Calculations on a C-on-O substitution in CaO₂ (space group C2/c) with DD-RSH-CAM yield a transition level above valence band (+2/0) of 2.66 eV and a transition level below conduction band (+2/0) of 4.91 eV.

Calculations on Ca on Hf's site next to W on Hf's site in monoclinic HfO2 (space group P21/c) with PBE0 (remark: the host may rearrange around Ca_Hf–W_Hf(+2)) yield a transition level above valence band (+2/0) of 1.13 eV.

Calculations on In vacancy in RbIn5S8 (space group C2/m) (site 4i at 0.15 0 0.42) with HSE06 (remark: further charges may be stable) yield a transition level above valence band (+3/+1) of 0.92 eV, a transition level below conduction band (+3/+1) of 1.42 eV, a transition level above valence band (+1/-3) of 1.51 eV and a transition level below conduction band (+1/-3) of 0.82 eV.

With r2SCAN with HSE06 band edges, we obtain for Si vacancy in Ge3Si13 (space group P1) (site 1a at 0.5 0.56 0.81) (remark: further charges may be stable) a transition level above valence band (0/-1) of 0.70 eV and a transition level below conduction band (0/-1) of 0.40 eV.

With HSE06, we obtain for antisite Cl on the Se sublattice in AgBi₂Se₃Cl (space group P2₁/m) (crystallographic site 2e, x/a = 0.2, y/b = 0.25, z/c = 0.66) a transition level above valence band (+1/0) of 1.10 eV and a transition level below conduction band (+1/0) of 0.00 eV.

Calculations on a B-on-Al substitution in α-Al₂O₃ (space group R-3c) with HSE06 (remark: further charges may be stable) yield a transition level above valence band (0/-2) of 7.00 eV and a transition level below conduction band (0/-2) of 1.10 eV.

With r2SCAN with HSE06 band edges, we obtain for a Ga vacancy in SrGaAlS₄ (space group P4/nbm) (remark: further charges may be stable) a transition level above valence band (+3/+1) of 0.49 eV, a transition level below conduction band (+3/+1) of 3.25 eV, a transition level above valence band (+1/-1) of 1.76 eV, a transition level below conduction band (+1/-1) of 1.98 eV, a transition level above valence band (-2/-3) of 2.63 eV and a transition level below conduction band (-2/-3) of 1.11 eV.

With HSE06, we obtain for an Al vacancy in ordered In₀.₅Al₀.₅N (space group Pna2₁) (remark: further charges may be stable) a transition level above valence band (-1/-2) of 2.17 eV, a transition level below conduction band (-1/-2) of 0.61 eV, a transition level above valence band (-2/-3) of 2.67 eV and a transition level below conduction band (-2/-3) of 0.11 eV.

Calculations on an Al vacancy in BaAl(BO₃)F₂ (space group P-62c) with r2SCAN with HSE06 band edges yield a transition level above valence band (+2/+1) of 0.94 eV, a transition level below conduction band (+2/+1) of 7.36 eV, a transition level above valence band (+1/0) of 1.03 eV, a transition level below conduction band (+1/0) of 7.27 eV, a transition level above valence band (0/-1) of 2.15 eV and a transition level below conduction band (0/-1) of 6.15 eV.

Calculations on Li on Mg's site in MgCdTeSe (space group R3m) with HSE06 yield a transition level above valence band (0/-1) of 0.11 eV and a transition level below conduction band (0/-1) of 1.72 eV.

Calculations on F on Se's site in ScPSe3S (space group P-1) (site 2i at 0.12 0.54 0.79) with HSE06 (remark: further charges may be stable) yield a transition level above valence band (+1/-1) of 1.22 eV and a transition level below conduction band (+1/-1) of 0.78 eV.

With HSE06, we obtain for interstitial Zn in ilmenite-type ZnTiO3 (space group R-3) (remark: further charges may be stable) a transition level above valence band (+2/+1) of 3.85 eV, a transition level below conduction band (+2/+1) of 1.02 eV, a transition level above valence band (+1/0) of 4.00 eV and a transition level below conduction band (+1/0) of 0.88 eV.

Calculations on antisite Se on the Zn sublattice in ordered Cd₀.₅Zn₀.₅Se (space group I-42d) with r2SCAN+rVV10 with HSE06 band edges yield a transition level above valence band (-1/-2) of 1.75 eV and a transition level below conduction band (-1/-2) of 0.15 eV.

Calculations on interstitial Sr in SrSi7P10 (space group P1) with HSE06 (remark: further charges may be stable) yield a transition level above valence band (+2/+1) of 1.28 eV, a transition level below conduction band (+2/+1) of 0.08 eV, a transition level above valence band (+1/0) of 1.34 eV and a transition level below conduction band (+1/0) of 0.02 eV.

With r2SCAN with HSE06 band edges, we obtain for a Co-on-Si substitution in Ba₅Si₂N₆ (space group P2₁2₁2₁) (site 4a: 0.19 0.63 0.81) (remark: further charges may be stable) a transition level above valence band (+2/+1) of 0.55 eV, a transition level below conduction band (+2/+1) of 1.92 eV, a transition level above valence band (+1/0) of 1.22 eV, a transition level below conduction band (+1/0) of 1.25 eV, a transition level above valence band (0/-1) of 1.55 eV and a transition level below conduction band (0/-1) of 0.93 eV.

With HSE06, we obtain for an Al-on-Zr substitution in CuInZrSe₃ (space group Cmcm) a transition level above valence band (0/-1) of 0.00 eV and a transition level below conduction band (0/-1) of 0.79 eV.